Calculated properties

At the r2SCAN+rVV10 level, MoO2Cl2 adsorbed on a full inhibitor layer of pivalic acid (bound by tBuCOOH → C5H9O* + O* + ½ H2; 2.6 per nm²), less one molecule per cell, on bare molybdenum(110) (1.54 nm² surface unit cell) shows a minimum adsorbate–surface Mo–Mo distance of 2.69 Å, a d_min(O_molecule–Mo_surface) of 2.02 Å, a precursor Mo height above the top non-hydrogen atom of the undisturbed layer of -1.7 Å and a net charge of the adsorbed molecule by Bader charge analysis of -1.66 e.